cubic Y2O3 (Ia-3), vacancy of O next to a vacancy of O, charge -1, spin 1/2, about C2 symmetry, nucleus: Y with 5 O at 2.23 to 2.33 Å, 3.56 Å from the atom with the most spin, mean of 2 alike / HSE06 hybrid DFT (remark: hardly checked against measurements for such a metal; the orbital term is left out, and may be large; the isotropic part lacks core polarization) / isotropic ⁸⁹Y hyperfine coupling a: 5.39 MHz / axial ⁸⁹Y hyperfine coupling b (A∥ = a + 2b): 0.64 MHz